Compound & Symmetry & Case & Theory & Remark & Calculated band-gap energy [eV] \\
\hline
Ti6CN2O3 & C2/m & (100) surface, 6.4 Å film & r²SCAN+D3(BJ)-ATM & - & 0.00 \\
HfNb₁₁ & #65 & - & HSE & - & 0.00 \\
Sr₂MgS₂Br₂ & #139 & - & TASK & - & 4.18 \\
HPN2 & P212121 & (100) surface, 9.3 Å film & HISS & - & 3.98 \\
SrGeF & #166 & (112̄0)-oriented surface, 4.1 Å slab & MS0 & - & 0.91 \\
MnPd₃Pt₂ & #5 & - & PBEsol+DMFT & not the ground state & 0.00 \\
In₃Al₆BC₂ & #12 & - & GGA-PBEsol & - & 0.00 \\
Hf3Ti2S5Se5 & Cm & sheet, 1 layer & r²SCAN & - & 0.38 \\
Ag₂Al & #11 & (010)-oriented surface, 10.4 Å slab & HISS & - & 0.00 \\
Hf5TaAg2 & P-4m2 & - & HSE & - & 0.00 \\
Sr₂Ag₂In & #127 & - & HSE & - & 0.00 \\
W₅Ag & #65 & - & HSE & - & 0.00 \\